Computed values

Crystal  Symmetry  Case  observed  Method  Remark  Result
RbPd2P2(001) slab  P4/mmm  -  -  DFT (r2SCAN)  -  WF 1.7 eV
ScCm7Mo6O30  P1  -  -  r²SCAN+U  the magnetic order is undecided  maximum local magnetic moment 6.47 Bohr magnetons; magnetization 0.15 T; energy by which FM order is favored over the best competing order -2 meV per magnetic atom
Fe2Ga2As2O9  Pbam  -  -  r²SCAN+U  -  atomic volume 12 A^3/atom
Ba2SnSbO6  P4/mmm  -  -  r²SCAN+rVV10  -  magnetization M 0.0 μB/atom
WSi2O7  Pa-3  -  -  hybrid DFT (HSE06)  -  computed electronic band gap 4.6 eV
AlVO4 (aluminum orthovanadate)  Imma  -  -  DFT (r2SCAN)  -  magnetization M 0.0 μB/atom
WOF3  P2_12_12_1  -  -  r²SCAN+U  -  G-modulus 27 GPa; Young's modulus 65 GPa
Ga2OCl4(111) slab  P-1  -  -  r²SCAN+rVV10  -  surface energy γ 0.2 J m-2
Cs3Ag(100) slab  Cmcm  -  -  DFT (r2SCAN)  -  WF 2.0 eV
Ga2Al6P6S3(100) slab  Cmc2_1  -  -  DFT (r2SCAN)  -  surface energy γ 0.6 J m-2
MgSc4N4  I4/mmm  -  -  DFT (r2SCAN)  -  ΔEf -1.9 eV per atom
B2O3 (boric oxide)  Pbcn  temperature: 300, bands: hse06, carriers: electrons, doping: 19  B2O3 (amorphous): optical gap 7.2 eV (UV absorption edge)  derived from HSE06 and from r²SCAN's bands fitted to HSE06's (with spin-orbit coupling)  -  computed energy gap including spin-orbit interaction 10.58 eV
NaAlSbAs3(103) slab  Pnma  -  -  r²SCAN+rVV10  -  surface energy γ 0.7 J m-2
TiO2 (titania)  C2/m  temperature: 300  TiO2 (phase not stated): thermal conductivity 9 W/(m K) (approximate value)  Boltzmann equation in r²SCAN  -  average lattice thermal conductivity at 300 K from the Boltzmann transport equation with r2SCAN 7.06 W/m·K; minimum over directions of the r2SCAN lattice thermal conductivity (LTC) at 300 K 3.53 W/m·K; maximum-to-minimum directional phonon thermal conductivity ratio at 300 K from the r²SCAN functional 2.8; r2SCAN average phonon linewidth-to-frequency ratio at 300 K 2.8 %; relative coherence contribution to the lattice thermal conductivity at 300 K (BTE, r2SCAN) 9.27 %
Mn3FePt6  Cm  -  -  DFT (r2SCAN)  -  mass per unit volume 15.70 g/cm3; atomization energy per atom 5.39 eV per atom; electronic DOS g(EF) 0.53 per eV per atom
Mg7Co4CuH24  R3m  -  -  DFT (r2SCAN)  -  magnetization M 0.0 μB/atom
RuBe4Al  F-43m  -  -  DFT-PBEsol  -  G-modulus 128 GPa; Young's modulus 309 GPa
LiSr2InB4O10  P2_1/c  -  -  hybrid DFT (HSE06)  -  computed electronic band gap 5.9 eV
K2BaCu2O3  Amm2  -  -  r²SCAN+U  -  ΔEf -1.6 eV per atom
RbTe2  I4/mmm  -  -  r²SCAN, for the best-conducting or the mean polarisation  -  lowest plasmon energy (best-conducting or mean polarization) 4.09 eV
Be5Ge2N6  P2_12_12  -  -  hybrid DFT (HSE06)  -  computed Eg (direct) 4.47 eV; mass per unit volume 4.30 g/cm3; E_compound − E_competing phases 45 meV atom⁻¹
AgScTe2  C2/m  -  -  DFT (r2SCAN)  -  largest eigenvalue of κ_lat (r2SCAN, phonon BTE, T = 300 K) 1.34 W/m·K
La6BiSe7  R3  (01-12) surface  -  DFT (r2SCAN)  -  surface energy γ 0.6 J m-2
La4Si2O7S3  I4_1/amd  -  -  hybrid DFT (HSE06)  -  computed electronic band gap 3.7 eV
Ni2PdPtO6  R3  -  -  r²SCAN+U with the gap of HSE06, with independent particles  -  extinction coefficient k of the film at 248 nm 1.46; n (film, λ = 248 nm) 2.71
monoclinic hafnium molybdate(001) slab  C2/c  -  -  DFT (r2SCAN)  -  surface energy γ 0.6 J m-2
Sc4Mo3  R-3  -  -  DFT (r2SCAN)  -  G-modulus 32 GPa; Young's modulus 87 GPa
Cu2NiO2  C2/c  -  -  r²SCAN+U  without scattering by spins  BTE-calculated LTC along the a axis at 300 K using r2SCAN+U 4.56 W/m·K; κ_lat,b (300 K, BTE, r²SCAN+U) 3.23 W/m·K; c-axis lattice thermal conductivity at 300 K from the Boltzmann transport equation with r2SCAN+U 6.73 W/m·K; maximum directional κL at 300 K from the r2SCAN+U phonon Boltzmann transport equation 8.73 W/m·K; directionally averaged isotopically pure lattice thermal conductivity κ_lat at 300 K from the Boltzmann transport equation with r²SCAN+U 5.57 W/m·K
AlWOF5  I4/m  temperature: 300  -  r²SCAN+U  without scattering by spins  maximum directional κL at 300 K from the r2SCAN+U phonon Boltzmann transport equation 9.59 W/m·K; directionally averaged isotopically pure lattice thermal conductivity κ_lat at 300 K from the Boltzmann transport equation with r²SCAN+U 8.37 W/m·K; BTE-calculated LTC along the a axis at 300 K using r2SCAN+U 7.72 W/m·K; κ_lat,b (300 K, BTE, r²SCAN+U) 7.72 W/m·K; c-axis lattice thermal conductivity at 300 K from the Boltzmann transport equation with r2SCAN+U 9.59 W/m·K
Ni3AlTe2  P6_3/mmc  -  -  r²SCAN+rVV10  -  mass per unit volume 7.03 g/cm3; E_compound − E_competing phases 21 meV atom⁻¹; atomization energy per atom 4.28 eV per atom; electronic DOS g(EF) 0.62 per eV per atom
Sc3ZnO(110) slab  Pm-3m  -  -  DFT-PBEsol  -  surface energy γ 1.7 J m-2
In2SeS2  I41md  -  -  r²SCAN+rVV10  -  magnetization M 0.0 μB/atom